{"formula": "Al5AsSb4", "sg": "R3m", "xc": "AM05", "remark": "doubtful: it includes the strain energy of another functional's geometry", "E_f [eV/atom]": -0.15}
{"formula": "VAlC2", "sg": "P3m1", "xc": "TM", "E_f [eV/atom]": 0.08}
{"formula": "NbMoN2", "sg": "Pmc21", "xc": "r2SCAN", "E_f [eV/atom]": -0.88}
{"formula": "In7P2As5", "sg": "R3m", "xc": "PET-OMAD-S (machine-learned potential)", "E_f [eV/atom]": -0.19}
{"formula": "BaHfSe3", "sg": "P-1", "xc": "AM05", "remark": "doubtful: it includes the strain energy of another functional's geometry", "E_f [eV/atom]": -1.62}
{"formula": "MgZn5Te6", "sg": "P3m1", "xc": "MACE-MPA-0 (machine-learned potential)", "E_f [eV/atom]": -0.56}
{"formula": "ZrWSi", "sg": "Ima2", "xc": "PBEsol", "E_f [eV/atom]": -0.47}
{"formula": "ordered In0.75Al0.25As", "sg": "P-4m2", "xc": "PBEsol", "E_f [eV/atom]": -0.24}